Calculated properties

orthorhombic dinickel silicide (Ni$_{2}$Si) (Pnma), Ni-site W (W$_\text{Ni}$), most stable of the symmetry-inequivalent sites, chemical-potential limits from the pure elements or the onset of spontaneous vacancies, other compounds neglected
functional: PBEsol on r²SCAN geometries
remark: not checked against measurements
W impurity formation energy in the Ni-rich limit, referenced to bulk W: 1.61 eV
W impurity formation energy in the Si-rich limit, referenced to bulk W: 0.68 eV

orthorhombic molybdenum mononitride (MoN) (Pnma), Mo-site Be (Be$_\text{Mo}$)
functional: r2SCAN
remark: not checked against measurements; the perfect host can distort, which makes this less sure
defect formation energy of dissolved Be, chemical potentials fixed by bulk Be and bulk Mo: 0.43 eV

cubic nickel disilicide (NiSi$_{2}$) (Fm$\bar{3}$m), F at an interstitial site (F$_\text{i}$), most stable position, F coordination: 8 Si + 6 Ni, F precursor: HF, by-product: H$_{2}$
functional: r²SCAN+rVV10 on rescaled r²SCAN geometries
remark: not checked against measurements
solution energy E$_{sol}$ excluding zero-point energy: 2.39 eV
impurity solution energy after r2SCAN zero-point correction: 2.32 eV

hexagonal tantalum(III) nitride (TaN) (P$\bar{6}$m2), N-site Mn (Mn$_\text{N}$), chemical-potential range limited by precipitation of the pure elements or by vacancies forming spontaneously, without other compounds as competing phases
functional: RPBE on r²SCAN geometries
remark: not checked against measurements
Mn impurity formation energy in the Ta-rich limit, referenced to bulk Mn: 5.21 eV
Mn impurity formation energy in the N-rich limit, referenced to bulk Mn: 7.10 eV

additional germanium atom in the amorphous Ta$_{2}$O$_{5}$ matrix, q = +2, E$_{F}$ = E$_{g}$/2 above the VBM, average of the lowest-energy sites of all cells
functional: r²SCAN+rVV10 on r²SCAN geometries
remark: not checked against measurements; a learned potential made the glass
solution energy relative to bulk Ge: -0.94 eV
solution energy relative to a free germanium atom: -5.00 eV

Pt (Fm-3m), interstitial Ar, most stable site, Ar takes a site of Pt and pushes that atom out, Ar next to 13 Pt, host Pt displaced off the lattice sites, Ar taken from Ar gas
functional: RPBE on rescaled r²SCAN geometries
remark: not checked against measurements; run without spin, though r2SCAN would give the crystal moments; the small cell strains the interstitial, raising its energy
solution energy E$_{sol}$ excluding zero-point energy: 10.27 eV
impurity solution energy after r2SCAN zero-point correction: 10.31 eV

hexagonal cobalt metal (Co) (P6$_{3}$/mmc), P at an interstitial site (P$_\text{i}$), FM, lowest-energy site, P coordinated by 8 Co, relative to P2 gas
functional: PBEsol on rescaled RPBE geometries
remark: not checked against measurements
solution energy E$_{sol}$ excluding zero-point energy: 0.82 eV
E$_{sol}$ incl. RPBE ZPE: 0.87 eV

orthorhombic zirconium disilicide (ZrSi$_{2}$) (Cmcm), Os at an interstitial site (Os$_\text{i}$)
functional: RPBE on r²SCAN geometries
remark: not checked against measurements
solution energy of Os relative to bulk Os: -0.21 eV